DFT results

mBJ run on TiSHCl (R3m) finished: strong-absorption edge at α = 10 × 10⁴ cm⁻¹ = 1.906 eV, 589 nm reflectivity = 29.03 %, index of refraction at 589 nm = 3.126, k at 589 nm = 0.771, index of refraction at 193 nm = 1.609, k at 193 nm = 1.602
hybrid DFT (HSE06) run on Ag2ZnSiO4 (I-4) finished: strong-absorption edge at α = 10 × 10⁴ cm⁻¹ = 4.772 eV, 589 nm reflectivity = 10.10 %, index of refraction at 589 nm = 1.932, k at 589 nm = 0.000, index of refraction at 193 nm = 2.047, k at 193 nm = 0.364